DFT results

Formula; Space group; Functional; Result
Pb4ZnCuO6; C2/m; r2SCAN; "theoretical density 9.377 g cm⁻³; mean nearest-neighbour (NN) spacing 2.092 Å; lattice parameter a 5.326 Å; cell parameter along the b axis 13.15 Å; unit cell dimension c 5.371 Å; β (conventional cell) 97.07 degrees"
CaCu4Zn2; I4/mmm; r2SCAN; "theoretical density 6.912 g cm⁻³; mean nearest-neighbour (NN) spacing 2.504 Å; lattice parameter a 6.405 Å; unit cell dimension c 4.979 Å; avg. NN distance at the Cu site (11 neighbors) 2.702 Å"